Simulation summary

r²SCAN+D4 gives trigonal Ag7 Pt5 in P-3m1, trigonal a mass density of 14.98 g cm⁻³, an energy relative to the most stable decomposition products of 2 meV per atom and a DOS at the Fermi level of 0.37 per eV per atom.
Boltzmann equation in r²SCAN+rVV10 predicts that tetragonal Ag2 Hg1 Si1 Te4 in I-4, tetragonal (temperature: 300) has a mean fractional phonon linewidth at T = 300 K from r²SCAN Boltzmann transport calculations of 8.02 %.
G₀W₀@r²SCAN gives orthorhombic Ba2 Pd2 Sn1 in Immm, orthorhombic (start: r²SCAN) a hot-electron lifetime at 2 eV (G0W0) of 5.8 fs, a single-shot GW inelastic MFP of excited electrons at 2 eV of 2.1 nm, a hot-hole lifetime at 2 eV (G0W0) of 6.9 fs, a hole λ_inel (2 eV, G₀W₀) of 1.6 nm and a single-shot GW inelastic MFP of excited electrons at 5 eV of 0.77 nm.
r²SCAN, intrinsic part, bands filled at 300 K predicts that GaPbSb in I4mm has a r²SCAN intrinsic SHC for a spin current polarized along its flow direction of 204 ħ/e S/cm and a spin Hall conductivity (r2SCAN) of 1 ħ/e S/cm.
r²SCAN+rVV10 gives BiIn2Te3 in Immm a bulk elastic modulus of 44 GPa.
r²SCAN+U gives rhombohedral Cu1 Gd1 O2 in R-3m, rhombohedral a calculated energy gap of 3.28 eV.
r²SCAN gives monoclinic Gd3 O3 Sb1 in C2/m, monoclinic a maximum local magnetic moment of 6.86 μB, a magnetic polarization J of 0.00 T and an energy by which FM order is favored over the best competing order of -9 meV per magnetic atom.
r²SCAN gives tetragonal Mo1 Ni8 in I4/mmm, tetragonal a shear elastic modulus of 98 GPa and a modulus of elasticity of 258 GPa.